Simulation summary

## WSTe (space group Cm, No. 8), Cl_Te (site 2 of 4), 25% Cl
rVV10 results
calculated energy of the lowest unoccupied state relative to the highest occupied state: 0.000 eV

## Cd4Zn4S3Se5 (space group P3m1, No. 156), Ag_Cd (site 2 of 4), 8.33% Ag
hybrid DFT (HSE06) results
remark: doubtful: the run may have ended in a false, metastable or unconverged electronic or spin state
calculated energy of the lowest unoccupied state relative to the highest occupied state: 0.000 eV